## non-crystalline In–Ga–Zn oxide with [In]:[Ga]:[Zn] = 2:1:1, Ga atom (with a share of the trapped electrons; neighbours O at 1.90, 1.91 and 1.96 Å; nearest metal In at 2.80 Å; 1.46 Å from the defect) at an O vacancy holding one H (charge -1; as H on metal; the missing O was bonded to 1 In, 1 Ga and 1 Zn; nearest metals Ga at 1.5 Å, In at 1.8 Å, Zn at 2.1 Å, In at 3.6 Å and In at 3.6 Å)
r2SCAN results
remark: not checked against measurements; a learned potential made the glass; it may ionize in a larger cell; metals trap two of the electrons, and in HSE06 such forms are almost never as stable as charge +1; without the cell's charged background, about 0.2 eV higher per unit of positive charge; with the core hole its sign may differ
initial-state chemical shift of the Ga 1s binding energy from its mean in the defect-free film: -0.08 eV
initial-state Ga 1s core-level binding energy shift relative to the same atom in the defect-free structure: 0.22 eV